Simulation summary

| Compound | Symmetry | System | Functional | Remark | Result |
|---|---|---|---|---|---|
| wurtzite OZn | - | vacancy-Cu pair (V_{Zn}–Cu_{Zn}), charge 0, spin 3/2, about C1 symmetry, nucleus: O with 1 Cu at 1.94 Å and 3 Zn at 1.94 to 2.01 Å, 1.94 Å from the atom with the most spin | r2SCAN on HSE06 geometries | another electronic state than HSE06's; sensitive to the k-mesh; the sign means little, as η is near 1 | ¹⁷O quadrupolar coupling constant C_Q 1.11 MHz |
| quartz (O₂Si) | P3₂21 | As-Al pair (As_{Si}–Al_{Si}), charge +1, spin 1/2, about C1 symmetry, nucleus: O with 2 Si at 1.60 to 1.63 Å, 2.62 Å from the atom with the most spin | r2SCAN on HSE06 geometries | HSE06, which gave the structure, may spread the hole too far | ¹⁷O quadrupolar coupling constant C_Q -4.75 MHz; site spin magnetisation (Voronoi-cell integration) 0.028 electrons |